{"compound": "potassium lanthanum zirconium oxide KLaZr2O6", "space_group": "Pmma, orthorhombic", "method": "TPSS", "remark": "doubtful", "hole effective mass (harmonic mean over directions) [m0]": 2.418}
{"compound": "palladium nickel silicide Pd3Ni5Si8", "space_group": "Cm, monoclinic", "system": "-1.5% uniaxial deformation along [001]", "method": "GGA-PBE", "lattice parameter along the a axis [Å]": 10.66, "b [Å]": 6.883, "unit cell dimension c [Å]": 7.809, "crystal density [g/cm3]": 6.549, "mean nearest-neighbour distance [Å]": 2.331, "shortest center-to-vertex distance in the Si coordination polyhedron [Å]": 2.263}
{"compound": "LuRhCo intermetallic", "space_group": "Imma, orthorhombic", "system": "under biaxial strain of +1.5% in the (001) plane", "method": "GGA-PBEsol", "first-shell Rh bond distance (max.) [Å]": 2.996, "out-of-plane strain normal to (001) [%]": -1.547}
{"compound": "ordered PbS0.25Se0.75", "space_group": "P4/mmm, tetragonal", "method": "GGA-PBE", "remark": "without LO-TO splitting", "highest optical phonon frequency at Γ [cm-1]": 167}
{"compound": "MnVAsSb", "space_group": "P3m1", "method": "SevenNet-l3i5 (machine-learned potential)", "bulk modulus B [GPa]": 85}
{"compound": "titanium chromium nitride Ti2CrN3", "space_group": "P-3m1, trigonal", "system": "strained +2.25% in shear between [1-100] and [0001]", "method": "GGA-PBEsol", "calculated bandgap [eV]": 0.00}
{"compound": "ordered Hg0.25Zn0.75Se0.5Te0.5", "space_group": "Pm, monoclinic", "method": "Stillinger-Weber (force field)", "average volume per atom [Å^3/atom]": 26.6}
{"compound": "Al2CTe", "space_group": "R3m, rhombohedral", "system": "-1% uniaxial deformation along [1-100]", "method": "GGA-PBEsol", "average volume per atom [Å^3/atom]": 18.8}
{"compound": "Cu2GaAlO4", "space_group": "C2/m", "method": "GGA-PBE", "average volume per atom [Å^3/atom]": 10.9}
{"compound": "6H-ZnS", "system": "starting from the P63mc structure", "method": "r²SCAN", "enthalpy of formation [eV atom⁻¹]": -1.00, "experimental value": "ZnS (sphalerite, F-43m): formation enthalpy = -202.9 kJ/mol, or -1.051 eV/atom (298 K)"}
{"compound": "TiAuLi2 intermetallic", "space_group": "P4/mmm, tetragonal", "method": "PET-OMat-S (machine-learned potential)", "bulk modulus B [GPa]": 53}
{"compound": "copper thallium oxide CuTlO2", "space_group": "P4/mmm, tetragonal", "system": "under 12 GPa", "method": "revTPSS", "density of electronic states g(E) within roughly 0.2 eV on either side of the Fermi level [states/eV per atom]": 0.311, "avg. Fermi velocity vF [10⁵ m/s]": 5.637}
{"compound": "tetragonal BiOCl", "space_group": "P4/nmm", "system": "-2% uniaxial strain along [001]", "method": "PBE+D3(BJ)", "E_strain [meV per atom]": 1.241, "σ_uniaxial (tensile > 0) [GPa]": -0.921}
{"compound": "ordered TiTa0.5Nb0.5Co4", "space_group": "P3m1, trigonal", "method": "PET-OMat-S (machine-learned potential)", "polycrystalline shear modulus in the Voigt-Reuss-Hill approximation [GPa]": 89.04, "VRH Young's modulus [GPa]": 230.7, "elastic stiffness coefficient c11 [GPa]": 342.0, "elastic stiffness coefficient c12 [GPa]": 125.9, "elastic stiffness coefficient c13 [GPa]": 107.6, "elastic stiffness coefficient c33 [GPa]": 324.9}
{"compound": "ordered PbS0.5Se0.5", "space_group": "P4/nmm, tetragonal", "method": "rVV10", "remark": "without LO-TO splitting", "highest optical phonon frequency at Γ [cm-1]": 177}
{"compound": "nickel oxide NiO", "space_group": "R-3m, rhombohedral", "method": "GGA-PBEsol", "lattice parameter along the a axis [Å]": 2.923, "unit cell dimension c [Å]": 7.090, "crystal density [g/cm3]": 7.093, "mean nearest-neighbour distance [Å]": 2.060, "shortest center-to-vertex distance in the O coordination polyhedron [Å]": 2.060, "first-shell O bond distance (max.) [Å]": 2.060, "experimental value": "a = 4.18 Å (NaCl type, rhombohedrally distorted), density = 6.853 g/cm³ (trigonal, 300 K, X-ray density)"}
{"compound": "V3S4Se2", "space_group": "P-3m1, trigonal", "system": "+1.5% uniaxial deformation along [11-20]", "method": "DFT-LDA", "calculated bandgap [eV]": 0.00}
{"compound": "hafnium tungsten titanium oxide HfWTi2O8", "space_group": "Imm2, orthorhombic", "system": "-1.6% uniaxial deformation along [010]", "method": "r²SCAN", "remark": "doubtful: the average over energy may be far from the value at the Fermi level itself, and can even change the other way", "density of electronic states g(E) within roughly 0.4 eV on either side of the Fermi level [states/eV per atom]": 0.283, "spin polarization near EF [%]": 72.43}
{"compound": "Ge2BiSb3Se8", "space_group": "C222, orthorhombic", "method": "DFT-LDA", "average volume per atom [Å^3/atom]": 25.8}
{"compound": "ilmenite-type MnSnO3", "space_group": "R-3, rhombohedral", "system": "under biaxial strain of -1.5% in the (0001) plane", "method": "DFT-LDA", "net magnetization [Bohr magnetons per atom]": 0.00}
{"compound": "barium arsenide BaAs2", "space_group": "P6/mmm, hexagonal", "system": "in the BaSi2 lattice", "method": "GGA-PBE", "remark": "doubtful", "avg. Fermi velocity vF [10⁵ m/s]": 6.663}
{"compound": "Heusler Ni2FeSi", "space_group": "Fm-3m", "method": "r²SCAN", "calculated bandgap [eV]": 0.00}
{"compound": "fluorite-type CoSi2", "space_group": "Fm-3m", "system": "+1.6% biaxial strain in the (001) plane", "method": "DFT-LDA", "softest optical mode frequency at q = 0 (negative if unstable) [cm-1]": 323.9}
{"compound": "tin titanium tantalum oxide Sn2TiTaO6", "space_group": "P4/mmm, tetragonal", "method": "MACE-MPA-0 (machine-learned potential)", "enthalpy of formation [eV atom⁻¹]": -2.26}
{"compound": "ordered In0.5Ga0.5Se0.5Te0.5", "space_group": "R3m, rhombohedral", "system": "under biaxial strain of +1.2% in the (0001) plane", "method": "HSE06@PBE", "calculated lowest direct bandgap [eV]": 0.442}
{"compound": "lithium manganese oxide LiMn2O3", "space_group": "C2/c, monoclinic", "system": "under biaxial strain of +3% in the (100) plane", "method": "GGA-PBEsol", "remark": "not the ground state", "average volume per atom [Å^3/atom]": 9.6}
{"compound": "BaBiO2Br", "space_group": "I4mm, tetragonal", "system": "+1% uniaxial deformation along [110]", "method": "GGA-PBEsol", "E_strain [meV per atom]": 0.627, "σ_uniaxial (tensile > 0) [GPa]": 1.019}
{"compound": "C15 ScAl2", "system": "+0.75% uniaxial deformation along [111]", "method": "GGA-PBE", "average volume per atom [Å^3/atom]": 18.3}
{"compound": "Ca2TiSnO6", "space_group": "P4/mmm", "method": "GGA-PBE", "softest optical mode frequency at q = 0 (negative if unstable) [cm-1]": -170.2}
{"compound": "Mg3PdNi8 intermetallic", "space_group": "P-4m2, tetragonal", "method": "SevenNet-l3i5 (machine-learned potential)", "polycrystalline shear modulus in the Voigt-Reuss-Hill approximation [GPa]": 57.88, "VRH Young's modulus [GPa]": 152.6, "elastic stiffness coefficient c11 [GPa]": 224.6, "elastic stiffness coefficient c12 [GPa]": 88.49, "elastic stiffness coefficient c13 [GPa]": 109.7, "elastic stiffness coefficient c33 [GPa]": 196.5}
{"compound": "HfCo2 intermetallic", "space_group": "Fd-3m, cubic", "system": "under 12 GPa", "method": "GGA-PBE", "remark": "without LO-TO splitting", "highest optical phonon frequency at Γ [cm-1]": 357}
{"compound": "MgCdZrGeO6", "space_group": "R3", "method": "r²SCAN", "crystal density [g/cm3]": 5.888, "mean nearest-neighbour distance [Å]": 1.968, "lattice parameter along the a axis [Å]": 5.245, "unit cell dimension c [Å]": 14.08, "mean bond length between the Zr site and its 6 nearest neighbours [Å]": 2.113}